Computed values

When V_O with added H near the a-HfO2/a-Al2O3 interface (a-HfO2 side of interface 1, d = 0.9 Å) is calculated with r²SCAN (remark: one site in one model; its depth differs with its charge; not checked against measurements), the binding energy relative to interstitial H 5.8 Å into amorphous HfO2, bound positive, Fermi level at the amorphous HfO2 conduction band edge is 0.66 eV.